At the DFT-r2SCAN level, iron [Im-3m, No. 229] (non-spin-polarized) shows a density of 9.16 g/cm³, a cohesive energy of 3.61 eV/atom and a states at Fermi level of 2.641 per eV per atom. Measurements on Fe (Im-3m) find a cohesive energy of 4.31 eV per atom (sublimation energy). Measurements on Fe (bcc, Im-3m) find a density of 7.874 g/cm³ (293 K).

At the DFT-r2SCAN level, the Ca-Ir-Al compound Ca₂Ir₃Al₉ [Cmcm, No. 63] shows a density of 6.33 g/cm³, an energy above competing phases of -68 meV/atom, a cohesive energy of 4.94 eV/atom and a states at Fermi level of 0.33 per eV per atom.

At the DFT-r2SCAN level, La₂Pd₆B (lanthanum palladium boride) [Fm-3m, No. 225] shows a density of 9.80 g/cm³, an energy above competing phases of 22 meV/atom, a cohesive energy of 5.04 eV/atom and a states at Fermi level of 1.24 per eV per atom.

At the r2SCAN+rVV10 level, zinc-blende GaSb [F-43m] shows a density of 5.59 g/cm³ and a cohesive energy of 3.12 eV/atom. Experiment gives GaSb (F-43m) a density of 5610 kg/m³ (zincblende, 298 K) and a cohesive energy of 138.6 kcal/mol, or 3.005 eV per atom.

According to r2SCAN+rVV10, InSb₃Te₆ [R3m, No. 160] has a density of 6.38 g/cm³, an energy above competing phases of 4 meV/atom and a cohesive energy of 2.80 eV/atom.

According to DFT-r2SCAN, Ga₃O₇As [R3m, No. 160] has a density of 5.18 g/cm³, an energy above competing phases of 16 meV/atom and a cohesive energy of 4.68 eV/atom.

At the DFT-r2SCAN level, BaSn₂S₅ (barium tin sulfide) [Pccn, No. 56] shows a density of 4.27 g/cm³, an energy above competing phases of -1 meV/atom and a cohesive energy of 3.93 eV/atom. In the lab, BaSn2S5 (orthorhombic) shows a density of 4.407 g/cm³ (single crystal, X-ray diffraction).

At the DFT-r2SCAN level, T′-lanthanum cuprate shows a density of 6.64 g/cm³, an energy above competing phases of -6 meV/atom and a states at Fermi level of 0.11 per eV per atom. In experiments on La2CuO4 (Cmce), the density is 7.03 g/cm³ (single crystal, annealed in N2).